Calculations on LiClF2 (space group P63/mmc, No. 194) with mBJ yield a hole eff. mass (directional harmonic avg.) of 2.012 m_e.
Calculations on the Y-Zr-Zn compound YZrZn2 (space group Fm-3m, No. 225) with r2SCAN+D3(BJ)-ATM yield a volume of 20.1 A^3/atom.
With AM05, we obtain for gallium aluminum phosphide (Ga5AlP6) (space group P31m, No. 157) (remark: doubtful: it includes the strain energy of another functional's geometry) a heat of formation of -0.41 eV per atom.
Calculations on the Sr-Co-Al compound SrCoAl6 (space group P4/mmm, No. 123) with PBEsol (remark: without LO-TO splitting) yield a highest phonon wavenumber at q = 0 (without LO–TO splitting) of 399 cm-1.
Calculations on sodium thallium niobium selenide (NaTl2NbSe4) (space group I-42m, No. 121) with AM05 (remark: doubtful) yield an electron band mass of 0.86 m_e.
With PET-OMat-S (machine-learned potential), we obtain for indium gallium aluminum arsenide (InGaAlAs3) (space group Pmm2, No. 25) a Voigt–Reuss–Hill shear modulus of 32.90 GPa, a Young's modulus (Voigt–Reuss–Hill average) of 82.92 GPa, a Poisson's ratio (Voigt–Reuss–Hill average) of 0.260, a Vickers hardness (empirical model) of 4.968 GPa, an aggregate compressional wave velocity V_P of 4.632 km/s and a S-wave velocity of the polycrystalline material of 2.637 km/s.
Calculations on the Ag-In-Ga compound Ag2InGa (space group P4/mmm, No. 123) with PBEsol (remark: doubtful) yield an average Fermi velocity of 10.96 10⁵ m/s.
Calculations on Sc4MgC2S (space group P-6m2, No. 187) with optPBE-vdW yield an electronic DOS in a window of about ±0.2 eV centered on the Fermi energy of 0.559 states/eV per atom.
With PBEsol, we obtain for calcium niobium oxide (Ca5NbO6) (space group C2/m, No. 12) a heat of formation of -2.72 eV per atom.
With PBEsol, we obtain for Al4GaAsSb4 (space group R3m, No. 160) (under biaxial strain of +3% in the (0001) plane) a computed electronic band gap of 0.00 eV.
Calculations on zinc platinum silicide (ZnPt2Si2) (space group C2/m, No. 12) with HSE12 yield a lowest Γ-point phonon frequency excluding acoustic modes (imaginary reported as negative) of 63.91 cm-1.
Calculations on vacancy-ordered double perovskite SnRb2Br6 (space group Fm-3m, No. 225) (under biaxial strain of +2.25% in the (001) plane) with r2SCAN yield a crystal density of 4.027 g/cm3, a ⟨d_NN⟩ of 2.885 Å, a minimum first-shell distance around Br of 2.612 Å, a maximum distance from Br to its first-shell neighbors of 2.632 Å and a strain component in the direction normal to (001) of -2.398 %.